First-principles data

r²SCAN gives schiavinatoite (BNbO₄) a n(Nb 4d) per atom summed over filled states of 2.5, a band center ε_4d − E_VBM of occupied Nb states of -4.33 eV, a n(B 2p) per atom summed over filled states of 0.9, a band center ε_2p − E_VBM of occupied B states of -5.51 eV, a n(O 2p) per atom summed over filled states of 4.9 and a band center ε_2p − E_VBM of occupied O states of -3.21 eV.

r²SCAN predicts that Ba₂FNbO₉P₂ (P2₁, #4) has a n(Ba 5p) per atom summed over filled states of 6.0, a band center ε_5p − E_VBM of occupied Ba states of -9.88 eV, a n(Nb 4d) per atom summed over filled states of 2.5, a band center ε_4d − E_VBM of occupied Nb states of -3.78 eV, a n(P 3p) per atom summed over filled states of 1.0 and a band center ε_3p − E_VBM of occupied P states of -4.57 eV.

r²SCAN predicts that Cr₄Ni (Fmmm, #69) has a n(Cr 3d) per atom summed over filled states of 5.1, an occupied Cr 3d band centre relative to EF of -2.47 eV, a n(Ni 3d) per atom summed over filled states of 8.8 and an occupied Ni 3d band centre relative to EF of -2.01 eV.

r²SCAN predicts that Al₆MgO₁₀ (Cm, #8) has a n(Al 3p) per atom summed over filled states of 0.7, a band center ε_3p − E_VBM of occupied Al states of -4.52 eV, a n(O 2p) per atom summed over filled states of 5.2 and a band center ε_2p − E_VBM of occupied O states of -3.44 eV.

r²SCAN+rVV10 predicts that La₅SSe₅ (C2/m, #12) has a n(La 5d) per atom summed over filled states of 2.0, a n(La 4f) per atom summed over filled states of 0.2, an occupied La 4f band centre relative to EF of -2.74 eV, a n(Se 4p) per atom summed over filled states of 4.5, an occupied Se 4p band centre relative to EF of -3.74 eV and a n(S 3p) per atom summed over filled states of 4.5.

r²SCAN gives RhSbY (P-62m, #189) a n(Sb 5p) per atom summed over filled states of 3.5 and an occupied Sb 5p band centre relative to EF of -3.81 eV.

r²SCAN gives BaP₂Pd₄ (P4₂/mnm, #136) a n(Ba 5p) per atom summed over filled states of 6.0, an occupied Ba 5p band centre relative to EF of -13.05 eV, a n(Pd 4d) per atom summed over filled states of 9.3, an occupied Pd 4d band centre relative to EF of -3.13 eV, a n(P 3p) per atom summed over filled states of 3.8 and an occupied P 3p band centre relative to EF of -3.86 eV.

r²SCAN+rVV10 gives Bi₃La₆Se₂Te (C2/m, #12) a n(La 5d) per atom summed over filled states of 2.0, a n(La 4f) per atom summed over filled states of 0.2, an occupied La 4f band centre relative to EF of -1.93 eV, a n(Bi 6s) per atom summed over filled states of 1.5, an occupied Bi 6s band centre relative to EF of -10.80 eV and a n(Bi 6p) per atom summed over filled states of 3.6.